First-principles data

1. monteponite (CdO), Ge_Cd, on 1 of 16 sublattice sites: GGA-PBEsol substitution energy -0.46 eV
2. CoPd3Zn4 (P4/mmm): MACE-MPA-0 (machine-learned potential) volume 13.9 Å^3/atom
3. Sc5Al3 (P4/mmm), (110) surface, 6.6 Å film: PET-OMAD-S (machine-learned potential) surface energy γ 1.24 J/m^2
4. Y3CuO (Cmcm), neutral Y-on-Cu antisite, 30-atom cell, from the pure elements: GGA-PBEsol formation energy 2.15 eV
5. SrGa5(11-20) surface (P6/mmm), 4.6 Å thick film: GGA-PBEsol WF 3.84 eV
6. Fe7CoB4 (Amm2): HSE DOS within ~0.4 eV of EF 0.309 states/eV per atom, electron spin polarization in an energy window around EF -20.38 %, highest spin moment of any atom 3.105 μ_B
7. TaNb5Co7 (R3m), Sn_Nb (site 5 of 5), doped with 20% tin: r²SCAN (remark: doubtful: the cells may be in different spin or electronic states, so their differences needn't come from the stated change) a-axis length 4.844 Å, c lattice constant 27.06 Å, average bond length at the dopant site (8 nearest neighbors) 2.741 Å, lattice volume change on a per-atom basis 4.729 %
8. Y4SiSeS2 (P2/m), V_Se^×, 32 atoms per supercell, pure elements as reference: PET-MAD-S 1.6 (machine-learned potential) formation energy 4.42 eV
9. NbCo2Ni2Ag (Imm2): DFT-LDA (remark: doubtful) Hill-averaged shear modulus GH 112.5 GPa, Hill-averaged Young's modulus 293.1 GPa, maximum zone-centre vibrational frequency of the computational cell 412.5 cm-1, formation energy referenced to the F-43m phases of NbCo4Ag and NbNi4Ag 9.575 meV atom⁻¹, Voigt-Reuss-Hill Poisson ratio ν_VRH 0.303, isotropic aggregate VP 6.241 km/s
10. YbCu2Si2 (I4/mmm), (100) surface, 3.9 Å film: DFT-LDA (remark: doubtful) DOS within ~0.2 eV of EF 0.594 states/eV per atom
11. CuBSe2(0 1 0) surface (Pna2_1), 11.0 Å thick film: GGA-PBEsol E_vac − E_CBM 3.60 eV
12. YWN3(1 0 0) surface (Ama2), 5.6 Å thick film: r2SCAN+SOC (remark: doubtful: it includes the strain energy of another functional's geometry) surface energy γ 1.58 J/m^2
13. BaSbSe2F (P2_1/c), ultrathin sheet, 2-layer-thick film: EV93 E_vac − E_CBM 3.74 eV
14. ordered Mg0.5Zn1.5LaAl2 (P-4m2), V_Zn^× (4-fold site), 30 atoms per supercell, pure elements as reference: PBEsol+D3(BJ) (remark: doubtful: it includes the strain energy of another functional's geometry) formation energy 2.42 eV
15. TiCrAs (P-62m), As_Ti^×, 27-atom supercell: r²SCAN (remark: doubtful) DOS within ~0.4 eV of EF 0.580 states/eV per atom, electron spin polarization in an energy window around EF -7.76 %, total magnetic moment per cell 7.194 μ_B, highest spin moment of any atom 2.363 μ_B
16. ordered Ba2NCl0.5I0.5 (C2/m): HSE (remark: doubtful) orientationally averaged effective hole mass (harmonic average) 1.653 mₑ
17. Ru2RhCoAl4(11-20) surface (R3m), 10.4 Å thick film: r2SCAN-L WF 4.66 eV
18. Mn2Fe2Ni3 (R3m): MACE-MPA-0 (machine-learned potential) Hill-averaged shear modulus GH 78.28 GPa, Hill-averaged Young's modulus 198.4 GPa, C11 247.1 GPa, C12 74.77 GPa, C13 71.92 GPa, C33 363.4 GPa
19. BaRu2As2, slab model of the (101) surface, approximately 8 Å thick, indexed in the ordered unit cell, with Bi on the outermost As sites: WC WF 4.17 eV
20. NbRh2Al (P4/mmm): PET-OMat-S (machine-learned potential) (remark: without LO-TO splitting) highest optical phonon frequency at Γ 328 cm-1
21. ordered CdSn0.5Si0.5O3 (R3), V_O^× (next to 1 Si), 40-atom supercell: HSE theoretical maximum gap around the Fermi energy 2.226 eV, theoretical ε(lowest unoccupied) − ε(highest occupied) 2.226 eV
22. Hg3Se2Cl2 (I2_13), As_Se, on 1 of 8 sublattice sites: HSE (remark: doubtful: it includes the strain energy of another functional's geometry) substitution energy 1.54 eV
23. TlMnAsI6(11-20) surface (P312), 11.0 Å thick film: r²SCAN VBM depth below vacuum 5.81 eV
24. Na2Ba2UO2S4 (P-1): r2SCANh theoretical maximum gap around the Fermi energy 2.275 eV, theoretical ε(lowest unoccupied) − ε(highest occupied) 2.275 eV
25. MgGa2(0001) surface (P6_3/mmc), 6.8 Å thick film: mBEEF (remark: doubtful: it includes the strain energy of another functional's geometry) surface energy γ 1.35 J/m^2
26. NiSe (P-3m1): PBEsol+DMFT largest long-lived d-shell local moment in the paramagnetic state 0.110 μ_B, largest instantaneous d-electron local moment 1.075 μ_B
27. Sr3Al2Sn4 (C2/m), In_Al, on 1 of 6 sublattice sites: GGA-PBEsol substitution energy -0.02 eV
28. C40 CrSi2 (P6_222), Mg_Si, on 1 of 18 sublattice sites: GGA-PBEsol (remark: doubtful) substitution energy 1.76 eV
29. Cs2ZnSi (Cmcm): DD-RSH-CAM theoretical maximum gap around the Fermi energy 1.258 eV, theoretical ε(lowest unoccupied) − ε(highest occupied) 1.258 eV
30. Ir3Ni(11-20) surface (P-6m2), 8.1 Å thick film: GGA-PBEsol WF 5.01 eV
31. Hg3SeTe2(0 1 0) surface (Imm2), 6.8 Å thick film: vdW-DF2 VBM depth below vacuum 5.28 eV
32. Y3CoTe(0 1 0) surface (P2_1/m), 5.8 Å thick film: HSE theoretical band gap 0.00 eV